Computed values

DFT (r2SCAN) predicts that the (N_{O}–V_{O}) defect complex in sapphire (aluminum oxide) (charge state +3) has a mean Bader charge per atom for 2 Al atoms lying 3.1 Å from the defect center of 2.48 e and a mean Bader charge per atom for 4 O atoms lying 3.5 Å from the defect center of -1.67 e.